Calculations on Ba2Au2STeF2 [P4mm, no. 99] with LDA (remark: doubtful: it includes the strain energy of another functional's geometry) yield an E_f of -2.1 eV/atom.